Simulation summary

| crystal | space group | case | method | remark | result |
|---|---|---|---|---|---|
| YAlO3 | R32 | Ge substituting for Al, 1 in 8 | r²SCAN | - | net spin moment of the cell 1 μB; largest spin moment on one atom 0.187 μB |
| Cd3SeTe2 | Imm2 | (010) surface, 20.6 Å film | GGA-PBEsol | - | ionization energy 5.33 eV |
| rock-salt MgS | Fm-3m, cubic | (001) facet, film thickness 15.7 Å | r²SCAN | - | electron affinity 2.34 eV |
| RhNiAl2 | P4/mmm, tetragonal | Ni_Al^{0}, calculated in a cell of 32 atoms | GGA-PBEsol | - | mean outward shift of the defect site's first shell of neighbours -0.011 Å; largest shift of a host atom 0.087 Å |
| GeSi2C2Sn | Cm | - | vdW-DF-C09 | doubtful: it includes the strain energy of another functional's geometry | energy of formation 0.33 eV/atom |
| Mg2ZrO4 | Imma | neutral O vacancy (next to 2 Mg and 2 Zr), 28-atom cell, from the pure elements | r²SCAN | doubtful: it includes the strain energy of another functional's geometry | defect formation energy 7.21 eV |
| H2CdO2 | - | neutral O vacancy in a sheet, 35-atom cell | GGA-PBEsol | doubtful | electron affinity 1.69 eV |
| α-TiCl3 | R-3 | - | HSEsol | - | largest spin moment on one atom 0.910 μB |